| Formula | Space group | Functional | Real part of the dielectric constant at a wavelength of 633 nm | Im(ε) at 633 nm |
|---|---|---|---|---|
| CaNi2P2 | P4/nmm | r²SCAN | -4.7 | 11 |
| CaAgZn | Ima2 | r²SCAN | -13 | 15 |
| PtRu3 | #187 | r²SCAN | -12 | 46 |
| B2 AuY | #221 | r²SCAN | -3.1 | 6.0 |
| Cu3HfSi2 | #12 | r²SCAN | 4.6 | 19 |
| PdSc2Ge | #11 | r²SCAN | -0.74 | 19 |
| Zn2Ba3Ge2 | #12 | r²SCAN | 4.9 | 13 |
| CuPd3Te | #11 | r²SCAN | -4.7 | 17 |